Simulation summary

compound; symmetry; method; computed band gap [eV]
orthorhombic Zn(C₂H₅N₅)(CO₃); Pna2₁; r2SCAN+rVV10; 4.46
orthorhombic B4 La5 N9; Pbcm; DFT-r2SCAN; 1.56